First-principles data

| Formula | Space group | Case | Theory | Remark | Highest zone-center phonon frequency [cm-1] | lab value |
|---|---|---|---|---|---|---|
| ScCuO2 (scandium copper oxide) | P-42_1m | - | MACE-MPA-0 (machine-learned potential) | without LO-TO splitting | 507 | - |
| BaAgBi intermetallic | P6_3/mmc | - | r²SCAN | without LO-TO splitting | 122 | - |
| Zn2STe | P3m1 | -2.4% (11-20) biaxial strain | PBEsol | without LO-TO splitting | 339 | - |
| 3R-GaSe | - | [1-100] axis strained by +2%, remaining dimensions unchanged | r²SCAN+D3(BJ) | without LO-TO splitting | 306 | unstrained GaSe (γ, R3m): highest zone-centre phonon 307.4 cm⁻¹ (single crystal, 298 K, A1 mode, Raman scattering) |
| TaMoVCrC2 | P4mm | +1% uniaxial strain along [110] | r²SCAN | without LO-TO splitting | 710 | - |
| Cd2Zn3O5 | Cm | - | MACE-MPA-0 (machine-learned potential) | without LO-TO splitting | 503 | - |
| Al3As2Sb | P3m1 | - | PET-OMat-S (machine-learned potential) | without LO-TO splitting | 356 | - |
| L12 Ni3Mn | - | -2% uniaxial deformation along [110] | MEAM (force field) | without LO-TO splitting | 332 | - |
| SrNiSeO6 | P312 | - | MACE-MPA-0 (machine-learned potential) | without LO-TO splitting | 638 | - |
| Sr5MgO6 | C2/m | +1% biaxial strain in the (100) plane | PBEsol | without LO-TO splitting | 446 | - |
| Lu2TeH4 | R-3m | - | MACE-MPA-0 (machine-learned potential) | without LO-TO splitting | 1219 | - |
| GaAlPSb | Pmc21 | on the lattice of GaAlAsSb | PBEsol | without LO-TO splitting | 395 | - |
| In3GaSe3S | Cm | +1% uniaxial strain along [001] | rVV10 | without LO-TO splitting | 262 | - |
| AlGa2N2P | Imm2 | - | PBEsol | without LO-TO splitting | 652 | - |
| Pb2SSe | I4_1/amd | - | r²SCAN | without LO-TO splitting | 175 | - |
| Al2Au2SeS3 | C2 | - | HISS | without LO-TO splitting | 452 | - |
| Sc4PSe3 | Pm-3m | +1% (111) biaxial strain | HSE03 | without LO-TO splitting | 288 | - |
| K4SeTe | R-3m | - | r²SCAN | without LO-TO splitting | 127 | - |
| HgGaS2 | I4/mcm | - | PBEsol | without LO-TO splitting | 339 | - |
| AgCuAl2 intermetallic | P6_3mc | - | HSE06 | without LO-TO splitting | 305 | - |
| rocksalt PbSe | - | [110]–[001] shear strain: +2.25% | r²SCAN+rVV10 | without LO-TO splitting | 49 | unstrained PbSe (NaCl type, Fm-3m): zone-centre TO phonon 44 cm⁻¹ (77 K) |
| Sc6CoNi3Zn2 | I4mm | - | PBEsol | without LO-TO splitting | 278 | - |
| Mg2Co3Ga intermetallic | R-3m | +2% (0001) biaxial strain | SevenNet-l3i5 (machine-learned potential) | without LO-TO splitting | 309 | - |
| Cd4ZnSTe4 | R3m | -1% biaxial strain in the (11-20) plane | HSE06 | without LO-TO splitting | 275 | - |